| Crystal | System | Functional | Result |
|---|---|---|---|
| reactant complex of the gas-phase ligand exchange Ir(EtCp)(chd) + AlH3 → IrH(chd) + AlH2(EtCp) | singlet; chd: 1,3-cyclohexadiene | ωB97X-D3(BJ) | distance between the Al and C atoms that become bonded in the reaction 2.89 Å; Al-C Mayer bond order (bond formed by the reaction) 0.17 |
| the reactant complex of the gas-phase ligand exchange MoHCp(CO)3 + AlH3 → MoH2(CO)3 + AlH2Cp | singlet | ωB97X-D3(BJ) | distance between the Al and C atoms that become bonded in the reaction 3.28 Å; Al-C Mayer bond order (bond formed by the reaction) 0.00 |
| complex of AlH(C2H5)2 with BH2CH2CH3 formed when Al(C2H5)3 and BH3 exchange ligands in the gas phase | 2S+1 = 1 | ωB97X-D3(BJ) | scissile Al–C bond distance 3.43 Å; Al–C Mayer BO (bond cleaved in the reaction) 0.00; scissile B–H bond distance 1.30 Å; B–H Mayer BO (bond cleaved in the reaction) 0.52; distance between the Al and H atoms that become bonded in the reaction 1.75 Å; Al-H Mayer bond order (bond formed by the reaction) 0.43 |
| gaseous AlCp | name: (cyclopentadienyl)aluminium | ωB97X-D3(BJ) | r(Al-C) (center to ligand) 2.333 Å |
| entrance-channel complex of the gas-phase Pt(CH2CHCH2)2 + AlCl3 → Pt(CH2CHCH2)Cl + Al(CH2CHCH2)Cl2 exchange reaction | 2S+1 = 1 | ωB97X-D3(BJ) | distance between the Al and C atoms that become bonded in the reaction 3.21 Å; Al-C Mayer bond order (bond formed by the reaction) 0.04 |
| Al(CH3)2Cl···SiH3N(CH3)2 reactant complex on the gas-phase ligand-exchange pathway to Al(N(CH3)2)(CH3)Cl + SiH3CH3 | 2S+1 = 1 | ωB97X-D3(BJ) | scissile Al–C bond distance 1.96 Å; Al–C Mayer BO (bond cleaved in the reaction) 1.09; scissile Si–N bond distance 1.80 Å; Si–N Mayer BO (bond cleaved in the reaction) 0.86; distance between the Al and N atoms that become bonded in the reaction 2.04 Å; Al-N Mayer bond order (bond formed by the reaction) 0.49 |
| intermediate of the gas-phase ligand exchange Ru(dmpd)2 + Al(CH3)3 → Ru(dmpd)(CH3) + Al(dmpd)(CH3)2 | singlet, with both the old and the new bonds; dmpd: 2,4-dimethylpentadienyl | ωB97X-D3(BJ) | distance between the Al and C atoms that become bonded in the reaction 2.20 Å; Al-C Mayer bond order (bond formed by the reaction) 0.46 |
| transition state of the gas-phase ligand exchange Pt(CH3)2(cod) + AlCl3 → Pt(CH3)(cod)Cl + Al(CH3)Cl2 | singlet path; cod: 1,5-cyclooctadiene | ωB97X-D3(BJ) | bond-forming Al···C distance 1.97 Å; Mayer's bond order for the nascent aluminum-carbon bond 0.93 |
| complex of Rh(CH2CHCH2)2I with Al(CH2CHCH2)I2 formed when Rh(CH2CHCH2)3 and AlI3 exchange ligands in the gas phase | 2S+1 = 1 | ωB97X-D3(BJ) | distance between the Al and C atoms that become bonded in the reaction 1.95 Å; Al-C Mayer bond order (bond formed by the reaction) 1.17 |
| complex of Al(CH3)ClI with Al(CH3)I2 formed when Al(CH3)2Cl and AlI3 exchange ligands in the gas phase | 2S+1 = 1 | ωB97X-D3(BJ) | distance between the Al and C atoms that become bonded in the reaction 1.93 Å; Al-C Mayer bond order (bond formed by the reaction) 1.17 |
| the gas-phase reaction Al(CH3)3 + cyclo[NHSiH2NHSiH2] → Al(cyclo[NSiH2NHSiH2])(CH3)2 + CH4 | second reactant: a molecular model of a silazane ring of two Si; surface modeled: silicon nitride | ωB97X-D3(BJ) | d(Al-C) for the reacting bond of reactant 1 1.96 Å; Mayer's bond order for the reacting aluminum-carbon bond in the first-listed reactant 1.05; atomic charge of Al in the first reactant from Hirshfeld population analysis 0.59 e |
| Al(CH3)3 + HN(CH3)2 → Al(N(CH3)2)(CH3)2 + CH4 (protonolysis, gas phase) | - | ωB97X-D3(BJ) | d(Al-C) for the reacting bond of reactant 1 1.96 Å; Mayer's bond order for the reacting aluminum-carbon bond in the first-listed reactant 1.05; atomic charge of Al in the first reactant from Hirshfeld population analysis 0.59 e; r(H-N) for the reacting bond of reactant 2 1.01 Å; Mayer bond order of the reacting H-N bond in the second reactant 0.98 |